First-principles data

Calculations on a free-standing (101) film of 8 cation layers cut from polar orthorhombic (Pca21) ZrO2 (polar axis c, with 3 HF taken up on each face per 37 Å² cell) with r²SCAN+rVV10 (remark: not checked against measurements; it may have no barrier to the lower form; only metastable) yield an effective CN in cation plane 1, counted from the surface toward which the polarization points of 6.6, an effective CN in cation plane 2, counted from the surface toward which the polarization points of 6.8, an effective CN in cation plane 3, counted from the surface toward which the polarization points of 6.7, an effective CN in cation plane 4, counted from the surface toward which the polarization points of 6.3, an effective CN in cation plane 5, counted from the surface toward which the polarization points of 6.5 and an effective CN in cation plane 6, counted from the surface toward which the polarization points of 6.2.
With RPBE ΔSCF on r²SCAN+rVV10 geometries, we obtain for a surface Ir atom (bonded to 9 Ir, and to Cl of the adsorbate; level with the adsorbate-free surface's top heavy atom; one of 4 alike) beside reacted SiMeCl3 (split into CH3Cl2Si (on Ir) and Cl (on Ir)) on bare Ir(111) (coverage 0.98 per nm²) (remark: its lab check passed, but had no case like this; other products may be lower) an Ir 4f7/2 binding energy (referenced to the Fermi level, calibrated to one measured line) of 60.44 eV and an Ir 4f7/2 chemical shift referenced to the substrate's own Ir 4f7/2 line of -0.37 eV.
Calculations on a Hf atom (in Cl2Hf; bonded to 2 Cl, and to N of the surface) of the adsorbed product of the step HfCl3* → HfCl2* + Cl* (earlier: HfCl4 dissociates at its bond to Cl) on clean TiN(100) (coverage 0.86 per nm²) with RPBE ΔSCF on r²SCAN+rVV10 geometries (remark: its lab check passed, but had no case like this; its calibration, in a metal, may not carry over; the product may have lower forms; less sure for a transition metal in a compound) yield a Hf 4f7/2 binding energy (referenced to the Fermi level, calibrated to one measured line) of 15.07 eV.
Calculations on the reaction Al(Me-amd)* → Al* + Me-amd* on Al/Sc-terminated Al3Sc(111) (Me-amd: N,N'-dimethylacetamidinate) with harmonic transition-state theory on r²SCAN+rVV10//rev-vdW-DF2 (remark: the same calculation in rev-vdW-DF2 missed its lab check on barriers) yield a log₁₀ of the forward rate constant k_f (s⁻¹) at 200 °C of 5.1, a log₁₀ of the forward rate constant k_f (s⁻¹) at 300 °C of 6.4, a log₁₀ of the forward rate constant k_f (s⁻¹) at 400 °C of 7.4 and a log10 of the reverse rate coefficient in s⁻¹ per surface site at 300 °C, for unit coverages of the reacting species of 6.3.
With B3LYP-D4/C-PCM, we obtain for VO(OH)₂-OVO(OH)₂ dissolved in water (before any attack on the bond shown by the dash) a vanadium–oxygen separation along the bond to the leaving group of 1.778 Å.
With transition-state theory on ωB97M-V//r²SCAN+rVV10, we obtain for the reaction MoOCl4 → MoOCl4* (with its Mo=O added across a bond of the surface's Si, which opens) on Si-H-terminated α-cristobalite SiO₂(101) (4.9 groups/nm²) (1.63 nm² cell, gas at 10 Pa) (remark: r2SCAN+rVV10 missed its lab check on sticking probabilities; with estimated vibrations) a base-10 logarithm of the unimolecular rate constant from the adsorbed state in s⁻¹ at 250 °C of -6.0.
Calculations on the reaction O-H* + Hf(OtBu)4 → O-Hf(OtBu)3* + tBuOH (Hf(OtBu)4 = tetrakis(tert-butoxo)hafnium) at a full inhibitor layer of acetylacetone (enol) (bound by Hacac + OH* → C5H7O2* + H2O; 3.3 per nm²), less one molecule per cell, on a-HfO₂ slab with 6.7 surface OH per nm² (1.19 nm² cell) with r²SCAN+rVV10 (remark: not checked against measurements; a surface atom is drawn up, over an unknown barrier; an unconfirmed saddle; one patch of a glass that a learned potential made) yield an apparent barrier (transition state vs. separated reactants) of 1.09 eV and a change in transition-state energy on inhibition, inhibited minus uninhibited, most favourable site on each surface of 3.16 eV.
With HSE06, we obtain for a Si vacancy near the interface of HfO2 on Si(001) (1.7 Å into the Si from interface 1, the upper (001) face of Si against HfO2, at a site bonded to 4 Si) (remark: one site in one model; includes a wider rearrangement of the stack; not converged with the cell's size; this method missed its lab check) a defect level for the vertical transition from charge +2 to +1, measured from the silicon valence band edge of 0.34 eV, an E_rel (q: +2 → +1, after the vertical transition) of 0.29 eV and a ΔQ = (Σ m_i ΔR_i²)^½ between charge states +2 and +1 of 2.8 amu^½ Å.
With r²SCAN on HSE06 geometries, we obtain for the point defect Mn_Si in beta-silicon nitride (space group #176) (charge -2, spin 5/2, about Cs symmetry, nucleus: N with 2 Si at 1.65 Å and 1 Mn at 1.98 Å, 1.98 Å from the atom with the most spin) (remark: in a test radical the isotropic part was over 25% off the all-electron value) a ¹⁴N Fermi contact hyperfine constant of 1.84 MHz and a nitrogen-14 anisotropic hyperfine parameter (A∥ − a)/2 of 0.36 MHz.
With r2SCAN, we obtain for heavily gallium-doped Si₃Ge (P-4m2) with 12.5% germanium-site substitution (1.5×10²¹ cm⁻³) (ordered alloy, periodic array of neutral dopants, at the undoped r2SCAN lattice, no spin-orbit coupling) (remark: the same calculation in HSE06 missed its lab check) an optical effective mass of the valence-band holes of 0.372 m0 and an intraband plasma frequency of 2.36 eV.
Calculations on an In atom (bonded to 5 O; to 6 O without the defect; 2.50 Å from the defect) at an O vacancy holding one H (charge +1; as H on metal; the missing O was bonded to 2 In and 1 Ga; nearest metals Ga at 1.9 Å, In at 2.1 Å, In at 2.5 Å, Ga at 3.5 Å and In at 3.5 Å) in a-InGaZnO₄ obtained at a quenching rate of 270 K ps⁻¹ with HSE06 on r²SCAN geometries (remark: such values missed their lab check, which had only other elements; a learned potential made the glass) yield a ¹¹⁵In nuclear quadrupole coupling constant (C_Q) of 293 MHz.
Calculations on Cᵢ-Hᵢ in Si (silicon) (in its lowest form at each charge) with DD-r²SCAN yield a lowest diagonal component of the elastic dipole tensor in its principal axes, for charge state +1 and a Fermi level at the valence band edge (positive if it swells the crystal) of -2.4 eV, an elastic dipole tensor, middle principal component, q = +1, E_F at VBM, positive if the defect expands the lattice of 7.1 eV and a largest eigenvalue of the defect force-dipole tensor at charge +1, with the Fermi level at the valence band edge (positive when the defect expands the lattice) of 16.0 eV.